DFT results

| Crystal | Space group | Theory | Frohlich coupling (hole) | Frohlich coupling (electron) |
|---|---|---|---|---|
| W3MoS8 | P-6m2 | r²SCAN | 0.0049 | 0.0060 |
| CaGeO3 wollastonite | P-1 | r²SCAN | 9.4 | 2.1 |
| monoclinic As1 Ba2 O1 P1 Zn2 | Cm, no. 8 | r²SCAN | 1.4 | 1.1 |
| beta-Sr2SiO4 | P21/c | r²SCAN | 7.5 | 2.7 |